Simulation summary

Compound  Space group  Theory  Remark  Energy of formation [eV per atom]
Cu5Ge  C2/m  HSE06  doubtful: it includes the strain energy of another functional's geometry  0.0
Sr4Se3Te  I4/mmm, No. 139  r2SCAN  -  -2.3